Within MACE-MPA-0 (machine-learned potential), Au substituting for Ga in SrGaAl2Si (space group P-3m1) (1 in 8) is found to have a substitution energy of -0.70 eV.
Sb incorporated on the Se sublattice (next to 2 Hf and 1 Pt) in PtHfS₂Se₂ (space group Pm) (on 1 of 8 sublattice sites) was studied in PBE+D3(BJ), where its substitution energy equals 1.34 eV.
Ir incorporated on the Pt sublattice in PtBaSi₃ (space group I4mm) (on 1 of 5 sublattice sites) was studied in rev-vdW-DF2 (remark: doubtful: it includes the strain energy of another functional's geometry), where its substitution energy equals 0.49 eV.
Within PBE, Cu incorporated on the Pt sublattice (site 3 of 4) in PbPt₂O₄ (space group P1̄) (on 1 of 8 sublattice sites) (remark: doubtful: it includes the strain energy of another functional's geometry) is found to have a substitution energy of 0.29 eV.
Zn incorporated on the Ga sublattice in In₂GaP₂As (space group P3m1) (on 1 of 4 sublattice sites) was studied in LDA, where its substitution energy equals 0.76 eV.
W substituting for Mo (site 2 of 2) in TaMoN2 (space group P3m1) (1 in 8) was studied in PBEsol, where its substitution energy equals 0.46 eV.
N incorporated on the O sublattice in rutile hafnia (on 1 of 16 sublattice sites) was studied in MACE-MPA-0 (machine-learned potential), where its substitution energy equals 5.08 eV.
Within SevenNet-0 (machine-learned potential), Cd incorporated on the Al sublattice in Al₂Li₃ (space group R3̄m) (+1% equibiaxial strain in (0001) ∥ cubic {111}, replacing 1 in every 14) is found to have a substitution energy of -0.02 eV.